With r2SCAN, we obtain for a 2D form of thallium gallium disulfide a theoretical direct band gap of 1.633 eV.